Within r²SCAN, the 189Os Mössbauer spectrum of SmOs2B2 (space group Fddd) is found to have a quadrupole coupling (Os) of 23.23 mm/s, a field gradient Vzz (Os) of 32.6 ×10²¹ V/m² and a field gradient's asymmetry (Os) of 0.60.
The Mössbauer hyperfine parameters of 189Os in hafnium osmium germanide (HfOsGe) (space group P-62m, no. 189) was studied in r²SCAN, where its quadrupole coupling (Os) equals 9.35 mm/s, its field gradient Vzz (Os) equals 13.1 ×10²¹ V/m² and its field gradient's asymmetry (Os) equals 0.20.
The Mössbauer hyperfine parameters of 189Os in lanthanum osmium rhodium chloride (La4OsRhCl2) (space group P2/m, no. 10) was studied in r²SCAN+rVV10, where its quadrupole coupling (Os) equals -14.44 mm/s, its field gradient Vzz (Os) equals -20.3 ×10²¹ V/m² and its field gradient's asymmetry (Os) equals 0.23.
Within r²SCAN, the 189Os Mössbauer spectrum of Fr4OsO6 (space group R-3c) is found to have a quadrupole coupling (Os) of -1.56 mm/s, a field gradient Vzz (Os) of -2.19 ×10²¹ V/m² and a field gradient's asymmetry (Os) of 0.00.
Within r²SCAN, the Mössbauer hyperfine parameters of 189Os in lanthanum osmium boride (LaOs2B2) (space group Fddd, no. 70) is found to have a quadrupole coupling (Os) of 27.09 mm/s, a field gradient Vzz (Os) of 38.0 ×10²¹ V/m² and a field gradient's asymmetry (Os) of 0.44.
Within r²SCAN, the 189Os Mössbauer spectrum of NaTlOsF6 (space group P312) is found to have a quadrupole coupling (Os) of 27.56 mm/s, a field gradient Vzz (Os) of 38.7 ×10²¹ V/m² and a field gradient's asymmetry (Os) of 0.18.
The Mössbauer hyperfine parameters of 189Os in cesium osmium fluoride (Cs2OsF6) (space group I4/mmm, no. 139) was studied in r²SCAN, where its quadrupole coupling (Os) equals 26.86 mm/s, its field gradient Vzz (Os) equals 37.7 ×10²¹ V/m² and its field gradient's asymmetry (Os) equals 0.00.
The Mössbauer hyperfine parameters of 189Os in MnO6OsSb2 (space group P21/c, no. 14) was studied in r²SCAN, where its quadrupole coupling (Os) equals -10.83 mm/s, its field gradient Vzz (Os) equals -15.2 ×10²¹ V/m² and its field gradient's asymmetry (Os) equals 0.94.
Within r²SCAN, the Mössbauer hyperfine parameters of 189Os in Sc2OsTl intermetallic (space group P4/mmm, no. 123) is found to have a quadrupole coupling (Os) of 14.79 mm/s, a field gradient Vzz (Os) of 20.8 ×10²¹ V/m² and a field gradient's asymmetry (Os) of 0.00.
The Mössbauer hyperfine parameters of 189Os in Br4Cl2OsTl2 (space group C2/m, no. 12) was studied in r²SCAN+rVV10, where its quadrupole coupling (Os) equals 17.30 mm/s, its field gradient Vzz (Os) equals 24.3 ×10²¹ V/m² and its field gradient's asymmetry (Os) equals 0.01.
Within r²SCAN, the Mössbauer hyperfine parameters of 189Os in cesium chromium osmium oxide (CsCrOsO6) (space group P312, no. 149) is found to have a quadrupole coupling (Os) of 5.78 mm/s, a field gradient Vzz (Os) of 8.11 ×10²¹ V/m² and a field gradient's asymmetry (Os) of 0.26.
Within r²SCAN, the Mössbauer hyperfine parameters of 189Os in double perovskite Ca3O6Os is found to have a quadrupole coupling (Os) of -16.41 mm/s, a field gradient Vzz (Os) of -23.0 ×10²¹ V/m² and a field gradient's asymmetry (Os) of 0.17.